Computed values

- Mo(CO) adsorbed on Si-terminated t-MoSi2(112): rev-vdW-DF2 d(Mo_ads–Si_surf), shortest 2.46 Å, shortest bond from adsorbate Mo to surface Mo 3.25 Å, length of the Mo–C bond in the adsorbed state 2.02 Å, length of the C–O bond in the adsorbed state 1.16 Å